First-principles data

Formula; Symmetry; Case; Method; Remark; Result
strontium gallium sulfide Sr3Ga2S6; I4/mmm; -; GGA-PBEsol; -; density of electronic states g(E) within roughly 0.4 eV on either side of the Fermi level 0.164 states/eV per atom
ReNbTaZrS8; Cm; -; optB88-vdW; doubtful: it includes the strain energy of another functional's geometry; formation energy -1.3 eV per atom
iron lead fluoride Fe7Pb7F34; C2/m; -; r2SCAN+rVV10; not the ground state; largest local magnetic moment (spin contribution) 4.116 Bohr magnetons
MgZn4S3Se2; R3m; -; GGA-PBEsol; -; m_h* (harmonic average over directions) 0.360 m0
radium lanthanum osmium oxide Ra2LaOsO6; Fm-3m; -; r2SCAN+rVV10; -; net spin moment 0.3 μ_B/atom
molybdenum palladium nickel germanide MoPdNi2Ge2; P4mm; +3.6% shear deformation between [110] and [001]; GGA-PBEsol; -; "density of electronic states g(E) within roughly 0.2 eV on either side of the Fermi level 0.851 states/eV per atom; E(ε) − E(0) 3.086 meV atom⁻¹; shear stress 2.063 GPa"
ErSeI; Pmmn; -0.5% (001) biaxial strain; r2SCAN+D3(BJ); not the ground state; largest local magnetic moment (spin contribution) 2.856 Bohr magnetons
Mo3S2Se4; Cm; +2.25% biaxial strain in the (001) plane, other dimensions held; HSE06+D3(BJ); -; calculated band gap 1.3 eV
Zr2GeSb3; P-4m2; -; LDA; -; calculated band gap 0.0 eV
ruthenium cobalt silicide Ru3Co2Si5; R-3m; -; N12; -; "density of electronic states g(E) within roughly 0.2 eV on either side of the Fermi level 0.528 states/eV per atom; electron spin polarization in an energy window around E_F 40.69 %; largest local magnetic moment (spin contribution) 0.603 Bohr magnetons"
Ge3Se4; C2/m; -1.6% (010) biaxial strain; GGA-PBEsol; -; mean atomic volume 22 A^3/atom
W3HfSe5Te3; P3m1; -; HSE; -; density of electronic states g(E) within roughly 0.4 eV on either side of the Fermi level 0.371 states/eV per atom
Sn2Ge3Te5; Immm; -; HSE; doubtful: it includes the strain energy of another functional's geometry; formation energy -0.1 eV per atom
C4H8N2O2Se; P-1; -1% (010) biaxial strain; PBEsol+D3(BJ); doubtful: the cell may not be fully relaxed; average electron effective mass 4.28 m0
strontium bismuth tantalum oxide Sr2BiTaO6; C2/m; -; LDA; -; calculated minimum direct band gap 2.411 eV
iron palladium boride FePd3B4; Pmm2; up-up-down spin configuration; r2SCAN+SOC; -; "largest local magnetic moment (spin contribution) 1.954 Bohr magnetons; magnitude of the largest atomic orbital magnetic moment 0.015 Bohr magnetons"